DFT results

When F-43m CdS(110) on Pnma Sb2Se3(100) is calculated with r²SCAN+rVV10, the work of separation per unit area is 0.36 J m-2, the closest atomic contact across the interface is 3.09 Å and the interface dipole potential step ΔV is 0.64 eV.
We ran r²SCAN+rVV10 on P-6m2 WN(10-10) on P42/mnm RuO2(110) and found that its work of separation per unit area is 2.03 J m-2, its closest atomic contact across the interface is 1.79 Å and its Φ(WN) − Φ(RuO₂) is -0.45 eV.
We ran r²SCAN+rVV10 on Cu(111) on RuB2(210) (ruthenium diboride structure) and found that its interface separation energy is 3.08 J m-2, its W_ad (capped at 2γ_metal) is 3.08 J m-2, its wetting angle θ is 49 deg and its interfacial distance is 1.22 Å.
We ran r²SCAN+rVV10 on the B₂O₃(011̄1) [P3₁21]/MoS₂(0001) [R3m] interface and found that its work of separation per unit area is 0.25 J m-2, its closest atomic contact across the interface is 2.95 Å and its interface dipole potential step ΔV is -0.06 eV.
We ran r²SCAN+rVV10 on the Ca(111) [Fm3̄m]/MgSiAs₂(110) [I4̄2d] interface (remark: this method failed a lab check: work of separation) and found that its work of separation per unit area is 1.65 J m-2.
When the SrRuO₃(010) [Pnma]/PrHg(100) [Pm3̄m] interface is calculated with r²SCAN+rVV10, the work of separation per unit area is 5.49 J m-2, the closest atomic contact across the interface is 2.28 Å and the Φ(SrRuO₃) − Φ(PrHg) is 1.56 eV.
We ran r²SCAN+rVV10 on the YSi₂(112̄0) [P6/mmm]/GeSe(100) [Pnma] interface (remark: this method failed a lab check: work of separation) and found that its work of separation per unit area is 0.66 J m-2.
We ran r²SCAN+rVV10 on R-3c NdAlO3(11-20) on R3m GeTe(11-20) and found that its work of separation per unit area is 0.61 J m-2, its closest atomic contact across the interface is 2.01 Å and its interface dipole potential step ΔV is -0.51 eV.
When the PtTe₂(0001) [P3̄m1]/NbAs₂(201̄) [C2/m] interface is calculated with r²SCAN+rVV10, the work of separation per unit area is 0.68 J m-2, the closest atomic contact across the interface is 2.72 Å and the Φ(PtTe₂) − Φ(NbAs₂) is -0.61 eV.
When anti-CdI2-structured Nb₂C(011̄1) covered by In(101) is calculated with r²SCAN+rVV10 (remark: this method failed its lab check), the interface separation energy is 2.31 J m-2, the W_ad (capped at 2γ_metal) is 1.03 J m-2 and the wetting angle θ is 0 deg.
We ran r²SCAN+rVV10 on the BN(110) [F4̄3m]/PbF₄(001) [I4/mmm] interface and found that its work of separation per unit area is 1.18 J m-2, its closest atomic contact across the interface is 1.39 Å and its interface dipole potential step ΔV is -1.89 eV.
When ruthenium diboride-structured RuB₂(210) covered by Ag(111) is calculated with r²SCAN+rVV10, the interface separation energy is 2.44 J m-2, the W_ad (capped at 2γ_metal) is 2.44 J m-2, the wetting angle θ is 14 deg and the interfacial distance is 1.50 Å.